Simulation summary

| Formula | Symmetry | Method | Remark | Energy of mixing from Rb2ZrCl6 and Cs2ZrCl6 in the Fm-3m structure [meV/atom] |
|---|---|---|---|---|
| ZrRbCsCl6 | F-43m | LDA | doubtful: it includes the strain energy of another functional's geometry | 2.170 |